Calculated properties

When tetragonal MoNi(110) (P4/mmm, #123) (5.5 Å thick film) is calculated with rSCAN, the density of states within about 0.2 eV of the Fermi energy is 1.065 states/eV per atom.
We ran PET-MAD-S 1.6+D3(BJ) (machine-learned potential) on a sheet of BiSb5Te9 (Cm) (1 layer) and found that its cleavage energy is 0.35 J m⁻².
We ran PBEsol on monoclinic In<sub>2</sub>GaP<sub>3</sub> (Cm, #8) (remark: doubtful: it relaxed to a cell whose proportions differ from the given one's by over 8%) and found that its electron band mass is 0.07 m_0.
When rhombohedral B<sub>2</sub>NP(11-20) (R3m, #160) (7.2 Å thick film) is calculated with PBEsol, the conduction band minimum below the vacuum level is 4.93 eV.
When tetragonal thallium gallium telluride(100) (I4/mcm, #140) (12.5 Å thick film) is calculated with LDA, the ionisation energy is 5.57 eV.
When a neutral N-site vacancy in trigonal tungsten mononitride (P3m1, #156) (36-atom host supercell, N-rich regime) is calculated with r²SCAN, the ΔE<sub>f</sub> is 1.60 eV.
We ran optB88-vdW on Al at the Sn position (site 2 of 2) in triclinic SnSi<sub>2</sub>Ge<sub>3</sub> (P1, #1) (on 1 of 4 sublattice sites) (remark: doubtful: it includes the strain energy of another functional's geometry) and found that its substitution energy E<sub>sub</sub> is -0.47 eV.
When a neutral Cd-on-Mg antisite (site 2 of 3) in Mg6CdZnO8 (P4/mmm) (32-atom cell, from the pure elements) is calculated with LDA (remark: doubtful: it includes the strain energy of another functional's geometry), the ΔE<sub>f</sub> is 3.83 eV.
We ran r²SCAN on trigonal TaV<sub>3</sub>Zr<sub>4</sub>C<sub>4</sub>N<sub>4</sub> (P3m1, #156) (remark: doubtful: it includes the strain energy of another functional's geometry) and found that its heat of formation is -0.74 eV atom⁻¹.
When C11b molybdenum disilicide is calculated with PBE (remark: doubtful: it includes the strain energy of another functional's geometry), the heat of formation is -0.42 eV atom⁻¹. Experiment gives MoSi2 (I4/mmm) a formation enthalpy of -131.8 kJ/mol (tetragonal, 298 K).
We ran MACE-MPA-0 (machine-learned potential) on monoclinic ScCu<sub>3</sub>In<sub>2</sub>O<sub>6</sub>(010) (C2/m, #12) (9.8 Å thick film) and found that its surface energy σ is 0.86 J m⁻².
When hexagonal BaFe<sub>2</sub>Al<sub>9</sub> (P6/mmm, #191) is calculated with r²SCAN (remark: doubtful: it includes the strain energy of another functional's geometry), the heat of formation is -0.27 eV atom⁻¹.
When the (001) surface of C49 TiSi2 (Cmcm) (5.3 Å film) is calculated with PBE, the density of states within about 0.2 eV of the Fermi energy is 0.524 states/eV per atom.
When the (110) surface of InGaAlP3 (C2221) (15.9 Å film) is calculated with PBE, the conduction band minimum below the vacuum level is 4.49 eV.
We ran PBE on half-Heusler ZrCoSb (F-43m) (remark: doubtful) and found that its relative permittivity ε<sub>r</sub> (electronic contribution, averaged over directions) is 18.64 and its polarization-averaged long-wavelength refractive index is 4.317.
When a neutral Sb-on-Ga antisite defect (site 2 of 4) in triclinic Ga<sub>4</sub>Al<sub>2</sub>P<sub>5</sub>Sb (P1, #1) (pure-element reservoirs, 24-atom supercell) is calculated with PW91 (remark: doubtful: it includes the strain energy of another functional's geometry), the ΔE<sub>f</sub> is 2.96 eV.
We ran PBEsol on rhombohedral CoCuSi<sub>4</sub> (R-3m, #166) and found that its heat of formation is -0.24 eV atom⁻¹.
We ran HSE06@PBE on tetragonal ordered ZnSe<sub>0.2</sub>Te<sub>0.8</sub>(100) (I-4, #82) (4.7 Å thick film) and found that its calculated band gap is 2.79 eV.
We ran PBEsol on tetragonal Sc<sub>2</sub>Hf<sub>2</sub>Cu<sub>3</sub>Ag (I4mm, #107) and found that its volume is 17.2 A^3/atom.
We ran PBE on Al substituting for Ge (site 5 of 5) in Ge5Si7 (P1) (1 in 10) (remark: doubtful: it includes the strain energy of another functional's geometry) and found that its substitution energy E<sub>sub</sub> is 0.71 eV.
When trigonal Ti<sub>2</sub>VCN<sub>2</sub>(11-20) (P3m1, #156) (8.9 Å thick film) is calculated with PBEsol, the workfunction is 3.57 eV.
When tetragonal Li<sub>4</sub>BaN<sub>2</sub> (I4<sub>1</sub>/amd, #141) is calculated with PBEsol, the lowest q = 0 optical phonon frequency ν<sub>opt</sub> (minus sign if imaginary) is 57.03 1/cm.
We ran LDA on a neutral native O interstitial in orthorhombic ordered PbTi<sub>0.5</sub>Hf<sub>0.5</sub>O<sub>3</sub> (Pmm2, #25) (pure-element reservoirs, 30-atom supercell) and found that its ΔE<sub>f</sub> is 0.36 eV.
When the (100) surface of HfO2 (Pca21) (5.2 Å film) is calculated with PBEsol, the average distance from each atom to its closest neighbor is 1.987 angstrom, the distance between the top and bottom atomic planes of the slab is 4.477 angstrom and the shortest interatomic contact is 1.981 angstrom.